Formula  Symmetry  experiment  Functional  Result
ScPd$_{3}$Ag intermetallic  #65  -  r2SCAN meta-GGA  magnetic moment per atom 0.00 μ_B/atom
AsSbTa  #12  -  r2SCAN meta-GGA  magnetic moment per atom 0.00 μ_B/atom
BaHfP2  R-3m  -  HSE06 hybrid DFT  calculated electronic band gap 0.00 eV
As$_{2}$Cd$_{2}$Na$_{4}$O  #139  -  a calculation of effective masses (r2SCAN on HSE06's structure, without spin-orbit coupling)  minimum eigenvalue of the hole effective-mass tensor 0.35 m₀; effective hole mass m$_{h}$* along the direction of largest mass 10.33 m₀; vertical energy spacing from the valence band edge to the next band below 0.00 eV; minimum energy separation to the next conduction band for states near the CBM 0.76 eV; smallest separation ΔE$_{min}$ to the next band for near-edge hole states 0.00 eV; larger of the average electron and hole effective masses in r2SCAN 0.52 m₀
La2GeBr2  R-3m  -  HSE06 hybrid DFT  calculated electronic band gap 0.76 eV
BaSrYSbO6  F-43m  -  HSE06 hybrid DFT  calculated electronic band gap 5.71 eV
β-BaCu$_{2}$S$_{2}$  -  -  r2SCAN+rVV10 with independent particles and HSE06's gap, at long wavelengths  static birefringence Δn (IPA) 0.027; long-wavelength refractive index (IPA) 2.77
SiAs  P63/mmc  -  r2SCAN+rVV10  conduction-band density of states effective mass 1.15 m₀; lightest principal electron mass 0.311 m₀; effective electron mass m$_{n}$* in the direction of largest mass 0.536 m₀; energy separation to the next conduction band at the CBM 0.59 eV; DOS effective mass m$_{d}$* for holes 0.544 m₀; minimum eigenvalue of the hole effective-mass tensor 0.144 m₀
Na6SnAs  P-6m2  -  r2SCAN, from the Fermi surface  ⟨ω$_{p}$⟩ 2.35 eV
I2O5  Cm  I2O5 (P21/c): formation enthalpy = -158.1 kJ/mol (298 K)  r2SCAN meta-GGA  E$_{f}$ -0.19 eV/atom
Heusler BiPd$_{2}$Y  -  -  r2SCAN meta-GGA  width of the photon-energy range with indefinite permittivity 0.00 eV; chroma √(a*² + b*²) 21; color coordinate L* 78; red–green coordinate a* 7; color coordinate b* 20; lowest plasma energy ħω_p over all polarisations 3.39 eV
IrNaO$_{8}$S$_{2}$  #147  -  r2SCAN meta-GGA  E$_{f}$ -1.35 eV/atom
Ti$_{3}$Mo intermetallic  #63  -  r2SCAN meta-GGA  E$_{f}$ 0.00 eV/atom
AgYS$_{2}$ (silver yttrium sulfide)  #166  -  r2SCAN, of the electrons alone  RI 2.604; linear birefringence 0.115
calcium fluoroberyllate  #141  -  HSE06 hybrid DFT  calculated smallest direct band-gap energy E$_{g}$,dir 10.37 eV
LuYB$_{4}$ (lutetium yttrium boride)  #191  -  r2SCAN meta-GGA  magnetic moment per atom 0.00 μ_B/atom